Crystal & Theory & Remark & Result \\
\hline
gas-phase reaction CH3CH2NH2 → C2H4 + NH3 & PBE0-D3(BJ) & - & ΔH$_r$(T = 298 K) 75.5 kJ mol⁻¹; entropy change of the reaction at 298 K and 1 bar 140 J/(mol K) \\
gas-phase oxidative addition Rh(C2H4)Cp + SiHCl3 → RhH(SiCl3)(C2H4)Cp & PBE0-D3(BJ)//ωB97X-D3(BJ) & the same calculation in ωB97M-V missed its lab check on transition metals' reaction enthalpies & ΔH$_r$(T = 298 K) -214.3 kJ mol⁻¹ \\
gas-phase protolysis MoHCp(CO)3 + CH3OH → Mo(CH3O)Cp(CO)3 + H2 & PBE0-D3(BJ)//ωB97X-D3(BJ) & the same calculation in ωB97M-V missed its lab check on transition metals' reaction enthalpies & ΔH$_r$(T = 298 K) 74.1 kJ mol⁻¹ \\
bimolecular gas-phase insertion step GeH$_2$ + InF$_3$ → In(GeH$_2$F)F$_2$ & ωB97M-V//ωB97X-D3(BJ) & - & ΔH$_r$(T = 298 K) -235.7 kJ mol⁻¹; free enthalpy of reaction Δ$_r$G at 100 °C and 1 bar -182.6 kJ mol⁻¹; free enthalpy of reaction Δ$_r$G at 200 °C and 1 bar -167.5 kJ mol⁻¹; free enthalpy of reaction Δ$_r$G at 300 °C and 1 bar -152.5 kJ mol⁻¹; free enthalpy of reaction Δ$_r$G at 400 °C and 1 bar -137.6 kJ mol⁻¹ \\
reaction RuF5(g) + SiH3N(CH3)2(g) → Ru(N(CH3)2)F4(g) + SiH3F(g) (ligand exchange) & PBE0-D3(BJ)//ωB97X-D3(BJ) & not checked against measurements & ΔH$_r$(T = 298 K) -220.1 kJ mol⁻¹ \\
bimolecular gas-phase insertion step GeH$_2$ + ScBr$_3$ → Sc(GeH$_2$Br)Br$_2$ & r²SCAN-D4//ωB97X-D3(BJ) & the same calculation in ωB97M-V missed its lab check on transition metals' reaction enthalpies; the bond is only partly broken in the product & ΔH$_r$(T = 298 K) -159.8 kJ mol⁻¹ \\
the gas-phase ligand exchange WO(CH3)F3 + Al(CH3)3 → WO(CH3)2F2 + Al(CH3)2F & r²SCAN-D4//ωB97X-D3(BJ) & not checked against measurements & ΔH$_r$(T = 298 K) -49.0 kJ mol⁻¹ \\
the gas-phase ligand exchange MoI4 + SiH(CH3)3 → MoHI3 + SiI(CH3)3 & PBE0-D3(BJ)//ωB97X-D3(BJ) & not checked against measurements & ΔH$_r$(T = 298 K) 30.5 kJ mol⁻¹ \\